When an O atom (bonded to 3 In and 1 Ga; 3.35 Å from the defect) at an O vacancy (charge +2; the missing O was bonded to 2 In and 2 Ga; nearest metals In at 2.1 Å, Ga at 2.4 Å, Ga at 2.5 Å, In at 2.5 Å and Ga at 3.6 Å) in a-In-Ga-O (cation ratio In:Ga = 1:2) is calculated with LAK on r2SCAN geometries (remark: such values missed their lab check; a learned potential made the glass; the sign means little, as η is near 1), the ¹⁷O NMR quadrupolar coupling parameter C_Q is -1.67 MHz. We ran RPBE//r2SCAN+rVV10 on the reaction 1/2 H2(g) → H(surface) on H/Pt(111) with 15.0 H atoms nm⁻² adsorbed on the originally clean surface (0.80 nm² surface cell) (remark: r2SCAN+rVV10 missed its lab check; a rebuilt layer, which a real surface needn't reach; r2SCAN+rVV10's magnetism here may be an artefact) and found that its mean energy change of the reaction on going from zero to this coverage is -0.26 eV and its coverage-averaged reaction energy, 11.2 nm⁻² → this coverage is -0.26 eV. We ran r2SCAN+rVV10 with HSE06 band edges on In on Mo's site in 2H-MoS2 (space group P63/mmc) (remark: a lower state may be missing; this method missed its lab check on levels) and found that its 0–0 transition energy for electron capture starting from charge state 0 is 0.96 eV, its Franck-Condon shift d_FC for capture of an electron by a center of charge 0 is 0.05 eV and its PL FWHM (300 K, electron capture, initial charge 0) is 0.12 eV. When EtI adsorbed on bare β-Mo2N(001) (coverage 0.69 per nm², intact) is calculated with rev-vdW-DF2 (remark: the same calculation in r2SCAN+rVV10 missed its lab check; the surface is metastable, as it has a lower form; at best metastable, as a reacted form is lower in r2SCAN+rVV10), the E_ads (negative for stable adsorption) is -1.17 eV. We ran HSE on As incorporated on the O sublattice (AsO) in alpha-Al2O3 (space group R-3c) (ground-state structure at each charge state q) (remark: not checked against measurements) and found that its ΔE_f (q = +1, E_F = E_VBM) at a hydrostatic volume change ΔV/V_0 = -1.5% is 471 meV, its ΔE_f (q = +1, E_F = E_VBM) at a hydrostatic volume change ΔV/V_0 = +1.5% is -465 meV, its ΔE_form (-2% biaxial strain, (001) plane, q = +1, E_F at VBM) is 1231 meV, its ΔE_form (+2% biaxial strain, (001) plane, q = +1, E_F at VBM) is -995 meV, its formation energy at -1% strain under [100] uniaxial stress relative to the unstrained crystal, charge state +1, energetically most favourable orientation, Fermi level at the valence band maximum is 125 meV and its formation energy at +1% strain under [100] uniaxial stress relative to the unstrained crystal, charge state +1, energetically most favourable orientation, Fermi level at the valence band maximum is -222 meV. When one Al atom on defect-free freestanding single-layer 1H-MoS2 is calculated with HSE06+rVV10 on r2SCAN+rVV10 geometries (remark: not checked against measurements), the trans-sheet penetration energy barrier measured from the as-landed position is 3.06 eV. We ran HSE06 on r2SCAN geometries (VASP) on Na interstitial at the (111) CTB in GaAs (space group F-43m) (twinned by rotation, not reflection, net charge +1) (remark: not checked against measurements; uncertain by about 0.005 eV from the potential step across the fault) and found that its minimum segregation energy over sites in the planar fault, for the side of the polar fault on which the defect has the lower energy, negative if bound to the fault is -0.438 eV. We ran r2SCAN+rVV10 on rs-Ga0.75Sc0.25N with 8.33 cation% In (no applied stress, one SQS realization with cell contents Ga32Sc12In4N48) and found that its Q_Bader(Ga), mean is 1.71 e, its Q_Bader(Sc), mean is 1.93 e, its Q_Bader(In), mean is 1.69 e and its Q_Bader(N), mean is -1.76 e.